First-principles data

Crystal  Symmetry  Method  Result
C14H14O2S  Pc  r2SCAN+rVV10  gap slope with pressure -92.9 meV/GPa; computed gap slope with log volume 1.02 eV; computed least direct gap slope with log volume 0.74 eV; hydrostatic bulk modulus 11.0 GPa
VCoRuIr  Pmmm  DFT (r2SCAN)  net magnetic moment 0.00 μB/atom
Ag5SeF4  I4/m  DFT (r2SCAN)  field gradient Vzz (Se) -9.32 ×10²¹ V/m²; field gradient's asymmetry (Se) 0.00; field gradient Vzz (F) 3.10 ×10²¹ V/m²; field gradient's asymmetry (F) 0.46
SrTiGeO5  C2/c  DFT (r2SCAN)  electron mass (at 3° from c) 0.77 m_e; electron mass (along b) 2.2 m_e; electron mass (at 3° from the normal to the bc plane) 2.6 m_e